Calculated properties

Task: estimate the PBE result for 4H-ZnS [P63mc] (started as P63mc (form 2)) (remark: doubtful: it includes the strain energy of another functional's geometry).
Answer: energy relative to the P63mc (form 1) structure 0.89 meV/atom

Task: estimate the Tersoff (force field) result for 21R-SiC [R3m].
Answer: energy relative to the P63mc (form 1) structure 0.00 meV/atom